DFT results

monoclinic BiAuMgTe$_{3}$(110) surface in No. 11, d$_{slab}$ = 7.8 Å; HSE06; valence band maximum below the vacuum level: 5.3 eV
triclinic OsCr$_{3}$S$_{4}$ in No. 2; HSE06; V/N: 14 A^3/atom
trigonal Sn$_{2}$AsTe in No. 164, P incorporated on the Te sublattice ($\mathrm{P_{Te}}$) (site 2 of 2), 1 in every 9 substituted; PBEsol; D(E) averaged from about 0.4 eV below to about 0.4 eV above E$_{F}$: 0.457 states/eV per atom
211 MAX phase AlHf$_{2}$C; PET-MAD-S 1.6 (machine-learned potential); formation energy: -0.8 eV/atom
orthorhombic Ti$_{3}$Se(010) surface in No. 63, d$_{slab}$ = 9.4 Å; HSE06; calculated E$_{g}$: 0.0 eV
tetragonal Cr$_{2}$WV in No. 123, Mo incorporated on the W sublattice ($\mathrm{Mo_{W}}$), 1 in every 8 substituted; r²SCAN; substitution energy: 0.1 eV
tetragonal Pb$_{2}$BaF$_{5}$I in No. 129; PBEsol; V/N: 20 A^3/atom
tetragonal In$_{3}$Pt$_{12}$Rh in No. 123; OFR2; D(E) averaged from about 0.4 eV below to about 0.4 eV above E$_{F}$: 0.917 states/eV per atom
Mg2SnGe2O8 in C2/m; MACE-MPA-0+D3(BJ) (machine-learned potential); elastic Debye temperature θ$_{D}$: 470.4 K
monoclinic SnInSr$_{2}$(100) surface in No. 11, d$_{slab}$ = 12.5 Å; PBEsol; specific surface energy: 0.7 J m-2
monoclinic Ag$_{5}$PdBa$_{6}$ in No. 12, neutral antisite Pd on the Ag sublattice ($\mathrm{Pd_{Ag}}$) (next to 8 Ba), 36-atom supercell; HSE06; D(E) averaged from about 0.4 eV below to about 0.4 eV above E$_{F}$: 0.677 states/eV per atom
orthorhombic Cu$_{2}$Pd$_{5}$AgFe in No. 42; MACE-MPA-0 (machine-learned potential); formation energy: -0.1 eV/atom
tetragonal Ir$_{3}$MoZr$_{4}$ in No. 139, Co incorporated on the Ir sublattice ($\mathrm{Co_{Ir}}$) (site 2 of 2), 1 in every 12 substituted; r²SCAN+rVV10 (remark: doubtful: it includes the strain energy of another functional's geometry); substitution energy: 1.1 eV
rhombohedral SnPb$_{4}$SeTe$_{4}$ in No. 166; PET-OMat-S (machine-learned potential); compression modulus: 38 GPa
tetragonal Cu$_{9}$Ag in No. 123; PBEsol; compression modulus: 161 GPa
MnIrPtGa in I-4m2, Au substituting for Ir, 1 in 8; PBEsol; D(E) averaged from about 0.4 eV below to about 0.4 eV above E$_{F}$: 0.390 states/eV per atom; total magnetization of the cell: 0.000 μB; maximum local spin moment: 3.569 μB
tetragonal AlHg$_{2}$AgS$_{4}$(100) surface in No. 121, d$_{slab}$ = 8.6 Å; LDA; electron affinity χ: 4.9 eV
hexagonal Zn$_{6}$TiSc$_{2}$ in No. 191; r²SCAN; magnetization M: 0.1 Bohr magnetons per atom
LaIrAl, (010) film, about 8 Å thick (on the ordered crystal's own axes); MS0; D(E) averaged from about 0.2 eV below to about 0.2 eV above E$_{F}$: 0.685 states/eV per atom
monoclinic ordered AlP$_{0.25}$As$_{0.25}$Sb$_{0.5}$ in No. 8; MACE-MPA-0 (machine-learned potential); V/N: 25 A^3/atom
tetragonal In$_{5}$CoLa in No. 123, Y incorporated on the La sublattice ($\mathrm{Y_{La}}$), 1 in every 4 substituted; PBEsol; D(E) averaged from about 0.4 eV below to about 0.4 eV above E$_{F}$: 0.462 states/eV per atom
tetragonal MgCaRb$_{2}$Sb$_{2}$ in No. 115, neutral Ca monovacancy ($\mathrm{V_{Ca}}$), 24-atom supercell; HSE06; calculated maximum gap around the Fermi energy: 0.635 eV; calculated electronic gap between occupied and empty levels: 0.000 eV; total magnetization of the cell: 2 μB; maximum local spin moment: 0.295 μB
triclinic Sn$_{2}$CuAu in No. 2, As incorporated on the Sn sublattice ($\mathrm{As_{Sn}}$) (site 3 of 3), 1 in every 12 substituted; PET-OMat-S (machine-learned potential) (remark: doubtful); substitution energy: 0.6 eV
Sr3AuSn3 in P-1, neutral Sr vacancy (7-fold site), 28-atom cell; r²SCAN; D(E) averaged from about 0.4 eV below to about 0.4 eV above E$_{F}$: 0.375 states/eV per atom
BaPt2Zn4 in P42/mnm, Pd substituting for Pt, 1 in 8; LDA (remark: doubtful: it includes the strain energy of another functional's geometry); substitution energy: 0.2 eV
Ir in I4/mmm, Nb substituting for Ir, 1 in 36; TM (remark: doubtful: it includes the strain energy of another functional's geometry); substitution energy: -2.0 eV
Si8C7Ge in Amm2, neutral C vacancy (site 4 of 4), 32-atom cell; CAM-B3LYP (remark: doubtful); calculated electronic gap between occupied and empty levels: 0.000 eV
cubic CeCs$_{2}$I$_{6}$(111) surface in No. 225, d$_{slab}$ = 6.8 Å; HSEsol; electron affinity χ: 4.5 eV
hexagonal AlTa$_{4}$C$_{3}$ in No. 194, Ru incorporated on the Ta sublattice ($\mathrm{Ru_{Ta}}$) (6-fold site), 12.5% Ru doping; HISS; D(E) averaged from about 0.4 eV below to about 0.4 eV above E$_{F}$: 0.251 states/eV per atom
monoclinic Au$_{5}$AgPd$_{3}$Mn$_{2}$ in No. 8; WC; D(E) averaged from about 0.4 eV below to about 0.4 eV above E$_{F}$: 0.373 states/eV per atom; spin polarisation near the Fermi level: -24.21 %; maximum local spin moment: 4.120 μB
tetragonal Al$_{3}$Pt$_{2}$Rh(110) surface in No. 123, d$_{slab}$ = 4.1 Å; r²SCAN+SOC; specific surface energy: 1.7 J m-2
tetragonal Pd$_{4}$Mn(110) surface in No. 87, d$_{slab}$ = 12.9 Å; PBEsol (remark: not the ground state); calculated E$_{g}$: 0.0 eV